OH-terminated amorphous SiO2 (4.1 OH nm⁻²), C atom (bonded to 3 H and N; one of 4 alike) of intact adsorbed Hf(NEtMe)4, areal coverage of 0.69 per square nanometer by r2SCAN ΔSCF on r2SCAN+rVV10 geometries (remark: not checked against measurements; one small patch, and a learned potential made the glass; the surface is metastable, as it has a lower form; at best metastable, as a reacted form is lower) -> core-level shift of C 1s, referenced to C bonded to 3 H and N in isolated Hf(NEtMe)4, mean of 4 such atoms 0.07 eV, initial-state part of the C 1s shift relative to C bonded to 3 H and N in gaseous Hf(NEtMe)4, a mean over 4 such atoms 0.55 eV, screening contribution to the C 1s CLS relative to gas-phase TEMAHf (C bonded to 3 H and N, averaged over 4 such atoms) -0.48 eV
NiCp(NO) adsorbed on Ni/Si-terminated NiSi(111) precovered with 7.8 Ni per nm², 1.16 nm² cell by optB88-vdW//rev-vdW-DF2 (remark: the same calculation in rev-vdW-DF2 missed its lab check on clean surfaces; it binds differently on the clean surface) -> ΔE_ads relative to the clean surface (positive = weaker adsorption) -0.36 eV
ordered Hf0.5Zr0.5O2 [Pc], Y_Zr center, polar orthorhombic phase, Hf and Zr in alternate (001) planes, charge +1, spin 1, about C1 symmetry, nucleus: O with 2 Hf at 2.11 to 2.15 Å, 1 O at 2.34 Å and 1 Y at 2.39 Å, 2.95 Å from the atom with the most spin by HSE (remark: a lower, rearranged state exists) -> isotropic hyperfine interaction with the oxygen-17 nucleus -25.9 MHz, anisotropic ¹⁷O hyperfine coupling constant b (A∥ = a + 2b) -48.3 MHz, ¹⁷O C_Q -10.4 MHz, quadrupole asymmetry parameter 0.13, Voronoi spin population of the atom 0.619 electrons, net s-electron spin within the atom's projector augmented-wave sphere 0.011 electrons
Cu [Fm-3m], ordered substitutional alloy with Ir occupying 1/16 of the Cu sites, charge-neutral Cu15Ir supercell (Im-3m) under uniaxial tensile stress along [110] by r²SCAN -> true stress in tension at 8.8% strain 5.48 GPa, true stress in tension at 10% strain 4.81 GPa
MoOCl* dissociation to MoO* + Cl* over Si-precovered, Si-terminated Mo3Si(110) (14.8 adatoms/nm²), 1.35 nm² of surface per periodic cell by optB88-vdW//rev-vdW-DF2 (remark: the same calculation in rev-vdW-DF2 missed its lab check on clean surfaces' barriers; an adsorbed state may be short-lived; the layer has a lower arrangement that the search missed; the surface itself rearranges) -> activation energy (E_a) relative to the adsorbed reactant state 0.47 eV
monoclinic HfO2 [P21/c], Sr_Hf-V_O pair, O sublattice position coordinated by 3 Hf atoms, mean separation 2.08 Å, total spin magnetization 0 μB (charge state 0), 1 μB (charge state -1) by DD-r2SCAN -> configuration coordinate displacement ΔQ for the 0/-1 transition 3.58 amu^½ Å, largest single-atom relaxation between charge states 0 and -1 0.34 angstrom
Ta substituting for Ti at the (113) twin boundary in C54 TiSi2, 1.4 solute atoms per nm², with a the shortest axis and c the longest by LAK + Landauer transport (remark: the same calculation in r2SCAN missed its lab check on pure metals' clean boundaries; the solute hardly binds there; the solute's site lies off the boundary plane; may not be converged) -> ΔRA relative to the clean boundary 0.080 fΩ m², RA 1.74 fΩ m², average electron reflection coefficient 51.3 %, G/A (Landauer) 0.2942 ×10¹⁵ S/m²
the reaction Ni(Cp)* → Ni(cyclo[CCHCHCHCH])* + H* on Al-terminated NiAl(100) by RPBE//rev-vdW-DF2 -> activation energy (E_a) relative to the adsorbed reactant state 1.62 eV
CdTe (F-43m) with I on 3.12% of the Te sites (4.5×10²⁰ cm⁻³), periodic array of neutral dopants, at the undoped r2SCAN+rVV10 lattice, no spin-orbit coupling by r²SCAN (remark: not checked against measurements) -> number of free electrons per dopant atom 1
O vacancy near the interface of HfO2/SiO2 on the (110) surface of Si, in amorphous SiO2, 0.8 Å from interface 1 with the upper Si(110) face, site coordinated by 2 Si by r²SCAN (remark: one site in one model; shallow levels aren't counted) -> q for all E_F within the Si band gap 0.00 e
Al1 Ir1 [Pm-3m], interstitial helium (He_i) diffusion by RPBE on rescaled r2SCAN geometries (remark: not checked against measurements; the real crystal is probably full of vacancies, unlike this ideal one) -> migration barrier for 3D diffusion without ZPE correction 0.86 eV, 3D diffusion barrier with r2SCAN zero-point correction 0.80 eV
reaction RuCp2* + O* → Ru(cyclo[CCHCHCHCH])(Cp)* + OH* on Ru(10-15) precovered with 8.9 O per nm², 1.69 nm² of surface per periodic cell by r2SCAN+rVV10//rev-vdW-DF2 (remark: the same calculation in rev-vdW-DF2 missed its lab check on clean surfaces' barriers; the layer has a lower arrangement that the search missed; the barrier may be far too high, as the path may not begin at the reactant's lowest pose; the layer rearranges into a higher form than its reference, and a lower one may exist; the search may have missed a lower arrangement of the layer; the clean surface's cell may differ in width) -> transition-state energy relative to that on the clean surface, both referenced to the gas phase 2.79 eV